RuIrGeSi (P4mm)
functional: MACE-MPA-0 (machine-learned potential)
lowest Γ-point phonon frequency excluding acoustic modes (imaginary reported as negative): 30.69 cm-1

low cristobalite (silica), under uniaxial strain of +2% in the [001] direction
functional: non-SCC DFTB (tight binding)
lowest Γ-point phonon frequency excluding acoustic modes (imaginary reported as negative): 13.13 cm-1

WMo3S8 (Imm2)
functional: PET-OMat-S+D3(BJ) (machine-learned potential)
lowest Γ-point phonon frequency excluding acoustic modes (imaginary reported as negative): 26.29 cm-1

CuAl3 (C2/m), -1.2% uniaxial strain along [100]
functional: DFT-PBEsol
lowest Γ-point phonon frequency excluding acoustic modes (imaginary reported as negative): 106.3 cm-1

Ir$_{2}$GaBi intermetallic (P$\bar{6}$m2)
functional: PET-OMAD-S (machine-learned potential)
lowest Γ-point phonon frequency excluding acoustic modes (imaginary reported as negative): 84.47 cm-1

CdCN2 (R-3m)
functional: DFT-PBEsol
lowest Γ-point phonon frequency excluding acoustic modes (imaginary reported as negative): 193.8 cm-1

zinc oxide (F$\bar{4}$3m), [001]–[110] shear strain: +3.6%
functional: MACE-MPA-0 (machine-learned potential)
lowest Γ-point phonon frequency excluding acoustic modes (imaginary reported as negative): 354.8 cm-1

HfZr2Ta3N6 (Pmm2)
functional: MACE-MPA-0 (machine-learned potential)
lowest Γ-point phonon frequency excluding acoustic modes (imaginary reported as negative): -111.4 cm-1

ZrTiO4 (C2/m), -0.75% biaxial strain in the (010) plane
functional: PET-OMat-S (machine-learned potential)
lowest Γ-point phonon frequency excluding acoustic modes (imaginary reported as negative): 103.0 cm-1

Ti$_{2}$MnFe intermetallic (P4/mmm)
functional: CHGNet 0.3.0 (machine-learned potential)
lowest Γ-point phonon frequency excluding acoustic modes (imaginary reported as negative): 138.9 cm-1

Cd3InScO6 (R3m)
functional: SevenNet-l3i5 (machine-learned potential)
lowest Γ-point phonon frequency excluding acoustic modes (imaginary reported as negative): -50.46 cm-1

Y2ScInN4 (R-3m)
functional: DFT-PBEsol
lowest Γ-point phonon frequency excluding acoustic modes (imaginary reported as negative): 92.12 cm-1

Cu$_{2}$GaAlO$_{4}$ (copper gallium aluminum oxide) (P$\bar{3}$m1)
functional: DFT-PBEsol
lowest Γ-point phonon frequency excluding acoustic modes (imaginary reported as negative): 60.93 cm-1
orientationally averaged electronic relative permittivity ε$_{r}$,∞: 5.787
n$_{∞}$ (orientational average): 2.406
birefringence n$_{∥}$ − n$_{⊥}$ relative to the optic axis: -0.320

t-zirconia, under uniaxial strain of -3% in the [001] direction
functional: rigid-ion Morse (force field)
remark: doubtful: this method may have relaxed the cell to another structure than the given one
lowest Γ-point phonon frequency excluding acoustic modes (imaginary reported as negative): 454.9 cm-1

In$_{2}$GaN$_{3}$ (indium gallium nitride) (Imm2)
functional: DFT-PBEsol
lowest Γ-point phonon frequency excluding acoustic modes (imaginary reported as negative): 104.5 cm-1

NbAlN$_{2}$ (niobium aluminum nitride) (P$\bar{6}$)
functional: SevenNet-l3i5 (machine-learned potential)
lowest Γ-point phonon frequency excluding acoustic modes (imaginary reported as negative): 162.9 cm-1